DFT results

- Ge(111), with one Cl on each top Ge atom, after adsorbing 9.6 Cl per nm², reaction 1/2 Cl2(g) → Cl(surface), 1.25 nm² cell: r²SCAN+rVV10 (remark: this method missed its lab check on metals; a rebuilt layer, which a real surface needn't reach) mean reaction energy between zero coverage and this coverage -1.19 eV, mean energy change of the reaction on going from 6.4 nm⁻² to this coverage -1.40 eV
- Si(111), with one H on each top Si atom, after adsorbing 3.5 H per nm², reaction 1/2 H2(g) → H(surface), 1.15 nm² cell: RPBE//r²SCAN+rVV10 (remark: r2SCAN+rVV10 missed its lab check on metals; a rebuilt layer, which a real surface needn't reach) mean reaction energy between zero coverage and this coverage 0.25 eV, mean energy change of the reaction on going from 1.7 nm⁻² to this coverage 0.16 eV